C$_{22}$H$_{18}$N$_4$O$_6$S$_2$ (P2$_1$/c) (under uniaxial strain of +1% in the [100] direction) was studied in r2SCAN+D3(BJ), where its m$_h$* (harmonic average over directions) equals 4.436 m_0, its E$_{strain}$ equals 0.071 meV per atom and its stress along the uniaxial loading direction (positive for tension) equals 0.281 GPa.